clean NiSi(010) slab (Miller indices referred to the Pnma cell with b shortest), C atom (bonded to 3 H and C; 3.6 Å above the adsorbate-free surface's top heavy atom) of intact adsorbed AlEt3, surface coverage 0.89 nm⁻² by PBEsol ΔSCF on r2SCAN+rVV10 geometries (remark: its lab check passed, but had no case like this; the thin slab distorts; the surface is metastable, as it has a lower form; at best metastable, as a reacted form is lower) → BE(C 1s) relative to the Fermi edge with single-line experimental calibration 284.20 eV
clean (100) surface of TiN, C atom (bonded to 2 H and 2 C) of intact adsorbed EtCOOH, surface coverage 0.86 nm⁻² by r2SCAN ΔSCF on r2SCAN+rVV10 geometries (remark: its lab check passed, but had no case like this; at best metastable, as a reacted form is lower; the hole is probably overscreened in this small cell; a charge-transfer final state, so the main line may lie higher) → BE(C 1s) relative to the Fermi edge with single-line experimental calibration 287.06 eV
α-cristobalite SiO2(101) with 4.9 single silanols per nm², C atom (in C8H21HfN2O2; bonded to 2 H, O and C; one of 2 alike) of the adsorbed product of the step O-Hf(NEtMe)3* + glycol → O-Hf(NEtMe)2(OCH2CH2OH)* + HNEtMe (earlier: Hf(NEtMe)4 binds at O-H and loses NEtMe as HNEtMe), coverage 0.61 per nm² by r2SCAN ΔSCF on r2SCAN+rVV10 geometries (remark: its lab check passed, but had no case like this; the product may have lower forms) → carbon 1s ionisation energy referred to the adsorbate-free surface's vacuum level after calibration against a single measured line 292.37 eV
bare α-Al2O3(0001), C atom (in C3H9Si; bonded to 3 H and Si; C-Si 1.90 Å) of the adsorbed product of the step SiMe3Cl → SiMe3* + Cl*, coverage 0.73 per nm² by PBEsol ΔSCF on r2SCAN+rVV10 geometries (remark: its lab check passed, but had no case like this; the product may have lower forms) → carbon 1s ionisation energy referred to the adsorbate-free surface's vacuum level after calibration against a single measured line 289.54 eV
gaseous hydroxytrimethylsilane (SiMe3(OH)), C atom (bonded to 3 H and Si; one of 3 alike), molecule in vacuo by PBEsol ΔSCF on r2SCAN+rVV10 geometries → C 1s core-electron binding energy (CEBE) relative to vacuum after calibration to a single measured line 289.94 eV, C 1s chemical shift referenced to the carbon atom bonded to 4 H in the free CH4 molecule -0.90 eV
bare, unpassivated (001) surface of the monoclinic polymorph of HfO2, C atom (in C2H5S; bonded to 2 H, C and S) of reacted EtSH (split into C2H5S (on Hf) and H (on O)), surface coverage 0.95 nm⁻² by HSE06 ΔSCF on r2SCAN+rVV10 geometries (remark: its lab check passed, but had no case like this; the surface is metastable, as it has a lower form; other products may be lower) → carbon 1s ionisation energy referred to the adsorbate-free surface's vacuum level after calibration against a single measured line 290.44 eV
hydroxyl-covered anatase TiO2(001) with a terminal OH density of 4.7 × 10¹⁴ cm⁻², C atom (in C3H9Si; bonded to 3 H and Si; one of 3 alike) of the adsorbed product of the step O-H* + SiMe3(NMe2) → O-SiMe3* + HNMe2, surface coverage 0.78 nm⁻² by r2SCAN ΔSCF on r2SCAN+rVV10 geometries (remark: its lab check passed, but had no case like this; the real surface's full reconstruction is left out; the product may have lower forms) → carbon 1s ionisation energy referred to the adsorbate-free surface's vacuum level after calibration against a single measured line 289.18 eV
Ru(0001), with a quarter layer of O in hcp hollows (2×2), C atom (bonded to 3 H and Si; C-Si 1.86 Å; one of 4 alike) of intact adsorbed SiMe3(NHSiMe3), coverage 0.99 per nm² by r2SCAN ΔSCF on r2SCAN+rVV10 geometries (remark: its lab check passed, but had no case like this; the hole is probably overscreened in this small cell) → BE(C 1s) relative to the Fermi edge with single-line experimental calibration 284.09 eV
AlN(0001) surface with 3/4 of the topmost Al atoms terminated by NH2 and the remaining 1/4 by NH3, C atom (in CHO2, which has no bond to the surface; bonded to H and 2 O) of reacted HCOOH (split into CHO2 (with no bond to the surface) and H (on N)), surface coverage 1.00 nm⁻² by HSE06 ΔSCF on r2SCAN+rVV10 geometries (remark: its lab check passed, but had no case like this; the slab has an unscreened polarization field; the slab's own field lowers the top's lines by roughly 0.55 eV against the substrate's; other products may be lower) → carbon 1s ionisation energy referred to the adsorbate-free surface's vacuum level after calibration against a single measured line 291.83 eV
gaseous 2,4-dimethyl-1,3-pentadiene (Hdmpd), C atom (bonded to 3 H and C; the higher in binding energy of 2 such), molecule in vacuo by r2SCAN ΔSCF on r2SCAN+rVV10 geometries → C 1s core-electron binding energy (CEBE) relative to vacuum after calibration to a single measured line 290.47 eV, C 1s chemical shift referenced to the carbon atom bonded to 4 H in the free CH4 molecule -0.37 eV, C 1s XPS shift due to initial-state effects, relative to C with 4 bonded H neighbors in CH4 vapor 0.35 eV, C 1s final-state shift (screening part only) vs. C bonded to 4 H in CH4(g) -0.72 eV
clean (100) surface of MgO, C atom (in C2H6N; bonded to 3 H and N; one of 2 alike) of the adsorbed product of the step SiMe3(NMe2) → SiMe3* + NMe2*, surface coverage 0.71 nm⁻² by HSE06 ΔSCF on r2SCAN+rVV10 geometries (remark: its lab check passed, but had no case like this; the product may have lower forms) → carbon 1s ionisation energy referred to the adsorbate-free surface's vacuum level after calibration against a single measured line 288.90 eV
gaseous tris(acetylacetonato)cobalt (Co(acac)3), C atom (bonded to H and 2 C; one of 3 alike), molecule in vacuo by RPBE ΔSCF on r2SCAN+rVV10 geometries → C 1s core-electron binding energy (CEBE) relative to vacuum after calibration to a single measured line 289.04 eV, C 1s chemical shift referenced to the carbon atom bonded to 4 H in the free CH4 molecule -1.80 eV
bare monoclinic ZrO2(-111), C atom (bonded to H and 2 O, and to O of the surface) of intact adsorbed HCOOH, coverage 0.75 per nm² by r2SCAN ΔSCF on r2SCAN+rVV10 geometries (remark: its lab check passed, but had no case like this; at best metastable, as a reacted form is lower) → carbon 1s ionisation energy referred to the adsorbate-free surface's vacuum level after calibration against a single measured line 294.45 eV
bare (111)-oriented iridium surface, C atom (bonded to O and Mo; one of 3 alike) of intact adsorbed Mo(CO)6, surface coverage 0.98 nm⁻² by r2SCAN ΔSCF on r2SCAN+rVV10 geometries (remark: its lab check passed, but had no case like this; at best metastable, as a reacted form is lower) → BE(C 1s) relative to the Fermi edge with single-line experimental calibration 285.64 eV
gaseous trimethyl(methylcyclopentadienyl)platinum (Pt(MeCp)Me3), C atom (bonded to 3 C and Pt), molecule in vacuo by PBEsol ΔSCF on r2SCAN+rVV10 geometries (remark: its lab check passed, but lacked some of these elements) → C 1s core-electron binding energy (CEBE) relative to vacuum after calibration to a single measured line 290.68 eV, C 1s chemical shift referenced to the carbon atom bonded to 4 H in the free CH4 molecule -0.16 eV
bare (110)-oriented molybdenum surface, C atom (bonded to H and 2 C, and to 2 Mo of the surface) of intact adsorbed aniline, surface coverage 0.89 nm⁻² by RPBE ΔSCF on r2SCAN+rVV10 geometries (remark: its lab check passed, but had no case like this) → BE(C 1s) relative to the Fermi edge with single-line experimental calibration 284.62 eV
bare β-Si3N4(0001), C atom (bonded to 3 H and Si; one of 3 alike) of intact adsorbed SiMe3Cl, coverage 0.67 per nm² by PBEsol ΔSCF on r2SCAN+rVV10 geometries (remark: its lab check passed, but had no case like this; the surface is metastable, as it has a lower form; at best metastable, as a reacted form is lower) → carbon 1s ionisation energy referred to the adsorbate-free surface's vacuum level after calibration against a single measured line 290.63 eV
Si(100)-(2×1), with one Cl on each dimer atom, C atom (in C2H4; bonded to 2 H and C, and to Si of the surface; one of 2 alike) of reacted C2H4 (inserted into a surface Si-Si bond), coverage 0.85 per nm² by r2SCAN ΔSCF on r2SCAN+rVV10 geometries (remark: other products may be lower) → carbon 1s ionisation energy referred to the adsorbate-free surface's vacuum level after calibration against a single measured line 289.50 eV
bare (0001)-oriented cobalt surface, C atom (in C4H10Al; bonded to 2 H, C and Al; C-C 1.53 Å, C-Al 2.03 Å) of reacted AlEt3 (split into C4H10Al (on Co) and C2H5 (on Co)), surface coverage 1.19 nm⁻² by PBEsol ΔSCF on r2SCAN+rVV10 geometries (remark: its lab check passed, but had no case like this; other products may be lower) → BE(C 1s) relative to the Fermi edge with single-line experimental calibration 283.33 eV
bare a-InGaZnO4 surface, C atom (bonded to 2 H, C and S) of intact adsorbed EtSH, surface coverage 0.86 nm⁻² by HSE06 ΔSCF on r2SCAN+rVV10 geometries (remark: its lab check passed, but had no case like this; one small patch, and a learned potential made the glass; at best metastable, as a reacted form is lower) → carbon 1s ionisation energy referred to the adsorbate-free surface's vacuum level after calibration against a single measured line 291.41 eV
gaseous (allyl)(cyclopentadienyl)palladium (PdCp(allyl)), C atom (bonded to H, 2 C and Pd; C-C 1.42 Å, C-Pd 2.06 Å), isolated molecule by HSE06 ΔSCF on r2SCAN+rVV10 geometries (remark: its lab check passed, but lacked some of these elements) → C 1s core-electron binding energy (CEBE) relative to vacuum after calibration to a single measured line 290.87 eV, C 1s chemical shift referenced to the carbon atom bonded to 4 H in the free CH4 molecule 0.03 eV
bare (111)-oriented aluminum surface, C atom (in CH3; bonded to 3 H, and to Al of the surface) of the adsorbed product of the step SiMe3* → SiMe2* + Me* (earlier: SiMe3(NMe2) dissociates at its bond to NMe2), surface coverage 0.91 nm⁻² by PBEsol ΔSCF on r2SCAN+rVV10 geometries (remark: its lab check passed, but had no case like this; the product may have lower forms) → BE(C 1s) relative to the Fermi edge with single-line experimental calibration 283.59 eV
bare TiSi2 (001) substrate (C54 phase), C atom (bonded to 3 H and N; one of 2 alike) of intact adsorbed SiMe3(NMe2), surface coverage 0.64 nm⁻² by r2SCAN ΔSCF on r2SCAN+rVV10 geometries (remark: its lab check passed, but had no case like this; the thin slab distorts; the surface is metastable, as it has a lower form; a bond of the surface opens) → BE(C 1s) relative to the Fermi edge with single-line experimental calibration 286.27 eV
clean (110) surface of RuAl, C atom (bonded to 2 H, C and S) of intact adsorbed EtSH, surface coverage 1.00 nm⁻² by r2SCAN ΔSCF on r2SCAN+rVV10 geometries (remark: its lab check passed, but had no case like this; at best metastable, as a reacted form is lower) → BE(C 1s) relative to the Fermi edge with single-line experimental calibration 285.08 eV
gaseous butanethiol (BuSH), C atom (bonded to 2 H and 2 C; the higher in binding energy of 2 such), isolated molecule by r2SCAN ΔSCF on r2SCAN+rVV10 geometries → C 1s core-electron binding energy (CEBE) relative to vacuum after calibration to a single measured line 290.70 eV, C 1s chemical shift referenced to the carbon atom bonded to 4 H in the free CH4 molecule -0.15 eV, C 1s XPS shift due to initial-state effects, relative to C with 4 bonded H neighbors in CH4 vapor 0.67 eV, C 1s final-state shift (screening part only) vs. C bonded to 4 H in CH4(g) -0.82 eV
gaseous neopentane, C atom (bonded to 4 C), isolated molecule by HSE06 ΔSCF on r2SCAN+rVV10 geometries → C 1s core-electron binding energy (CEBE) relative to vacuum after calibration to a single measured line 290.75 eV, C 1s chemical shift referenced to the carbon atom bonded to 4 H in the free CH4 molecule -0.09 eV